Simulation summary

compound & space group & functional & result \\
\hline
BiAgPt & F-43m, cubic & r2SCAN meta-GGA & orbital-resolved DOS at E_F for Pt 5d (eV⁻¹ per Pt atom) 0.33; orbital-resolved DOS at E_F for Ag 4d (eV⁻¹ per Ag atom) 0.076; orbital-resolved DOS at E_F for Bi 6s (eV⁻¹ per Bi atom) 0.026; orbital-resolved DOS at E_F for Bi 6p (eV⁻¹ per Bi atom) 0.56 \\
MgIn2Ga4 & Cmmm & r2SCAN meta-GGA & atomic volume 20.5 Å^3/atom \\
InAu2Sr & P63/mmc, hexagonal & r2SCAN meta-GGA & elastic modulus c11 111 GPa; elastic modulus c12 61.3 GPa; elastic modulus c13 36.6 GPa; elastic modulus c33 37.5 GPa; elastic modulus c44 25.2 GPa \\
SnGa2AuBa & I4mm, tetragonal & r2SCAN meta-GGA & N(E_F) 0.40 per eV per atom \\
GaNa6F12 & R-3, rhombohedral & r2SCAN meta-GGA & m_e* (∥ ab) 4.3 m0; c-axis electron effective mass 3.1 m0 \\
Al3Pd12Mo & P4/mmm, tetragonal & r2SCAN meta-GGA & main component V_zz of the EFG tensor at Mo 1.30 ×10²¹ V/m²; EFG asymmetry (Mo) 0.00; Mo quadrupolar coupling constant C_Q (absolute value) 0.692 MHz; Mo NQR frequency ν_NQR (highest line) 0.207 MHz \\
ReHfNa2O6 & I4/m, tetragonal & r2SCAN meta-GGA & orbital-resolved DOS at E_F for Hf 5d (eV⁻¹ per Hf atom) 0.31; orbital-resolved DOS at E_F for Re 5d (eV⁻¹ per Re atom) 1.37; orbital-resolved DOS at E_F for O 2p (eV⁻¹ per O atom) 0.11 \\
Ni2Ti2Sb & P4/mbm, tetragonal & r2SCAN meta-GGA & ⟨ε_2^inter⟩ (800–2500 nm) 42 \\
La2BaF8 & C2/m, monoclinic & r2SCAN meta-GGA & conduction-band density-of-states effective mass 44 m0; effective conduction band density of states (300 K) 7.2e+21 per cm³; energy separation between the two lowest conduction bands 0.00 eV; hole effective mass 6.6 m0; m*_DOS,h 6.4 m0; N_V (300 K) 4.1e+20 per cm³ \\
Sn2Ni2Ba & C2/m, monoclinic & r2SCAN meta-GGA & main component V_zz of the EFG tensor at Ba -10.6 ×10²¹ V/m²; EFG asymmetry (Ba) 0.30; Ba quadrupolar coupling constant C_Q (absolute value) 60.7 MHz; Ba NQR frequency ν_NQR (highest line) 30.8 MHz; main component V_zz of the EFG tensor at Ni -2.27 ×10²¹ V/m²; EFG asymmetry (Ni) 0.68 \\
α-TiNBr & Pmmn & r2SCAN+rVV10 & effective mass of electrons in the layer plane 0.28 m0; conduction-band density-of-states effective mass 1.3 m0; effective conduction band density of states (300 K) 3.6e+19 per cm³; energy separation between the two lowest conduction bands 1.26 eV; hole effective mass 0.40 m0; in-plane hole effective mass m*_h,∥ 0.27 m0 \\
WSc2BiO8 & Cmmm, orthorhombic & r2SCAN meta-GGA & L* 51; CIELAB a* -7; CIE b* 0.00; chroma C* 7 \\
FeLi2F6 & P42/mnm, tetragonal & r2SCAN+U & atomic volume 10.4 Å^3/atom \\
Zn3Pt2IrZr3 & P-62m, hexagonal & r2SCAN meta-GGA & first-neighbor distance r(Ir–Zn) 2.61 Å; first-neighbor distance r(Pt–Zn) 2.66 Å; first-neighbor distance r(Zr–Ir) 2.81 Å \\
RhAgS2 & R-3m, rhombohedral & r2SCAN shifted to the HSE06 gap & RI at 589 nm (polarization ⊥ c) 3.79; RI at 589 nm (along c) 4.22 \\
Au2KSbS4 & I222, orthorhombic & r2SCAN+rVV10 & electron effective mass along the a axis 0.91 m0; m_e*[010] 1.1 m0; c-axis electron effective mass 1.4 m0 \\